Calculated properties

- InAs(110) surface without adsorbates, reaction H2Se(g) → SeH* + H* (dissociative adsorption; SeH goes to the In atom and H to the As atom) at two bonded surface atoms (bare In and bare As), 1.57 nm² cell: r²SCAN+rVV10 length of the new Se-In bond in the product 2.55 Å, length of the new H-As bond in the product 1.51 Å